Computed values

We ran the study of adsorption in HSE06 (starting from r2SCAN+rVV10's structures) on the (001) surface of Na3CuSc2In2S8 (P2/m) (slab: large) and found that its ΔE_ads(CO) at the HSE06 level is -0.72 eV.
We ran HSE on Hg3Te2F2 (I213, no. 199) and found that its calculated minimum direct band gap is 2.70 eV.